Simulation summary

With r²SCAN, we obtain for GaIn6 in Pbcm a formation energy per atom of 0.02 eV atom⁻¹.
Calculations on Sn2Ba3S3 in I4/mmm with r2SCAN+rVV10 yield a formation energy per atom of -1.63 eV atom⁻¹.
Calculations on ordered NaCuSe0.5S0.5 in P-6m2 with r2SCAN+rVV10 yield a formation energy per atom of -0.74 eV atom⁻¹.
With r2SCAN+rVV10, we obtain for BiSnIn in P6_3/mmc a formation energy per atom of 0.08 eV atom⁻¹.
With r²SCAN, we obtain for TmB3O6 in Ibam a formation energy per atom of -2.98 eV atom⁻¹.
With r²SCAN, we obtain for PtNiO3 in P2_1/c a formation energy per atom of -0.82 eV atom⁻¹.
With r2SCAN+rVV10, we obtain for SnCa3I2 in P3_112 a formation energy per atom of -1.25 eV atom⁻¹.
Calculations on SnTiO3 in R3m with r2SCANh yield a formation energy per atom of -2.45 eV atom⁻¹.
Calculations on RhLaAs in I4_1md with r²SCAN yield a formation energy per atom of -1.28 eV atom⁻¹.
Calculations on ordered BeIn0.5Ga1.5SnAs4 in P-4 with r²SCAN yield a formation energy per atom of -0.34 eV atom⁻¹.
With r²SCAN, we obtain for Fe2Cr3O12 in P21/c a formation energy per atom of -1.73 eV atom⁻¹.
Calculations on Be2ZnSe3 in Cc with r2SCAN+rVV10 yield a formation energy per atom of -0.89 eV atom⁻¹.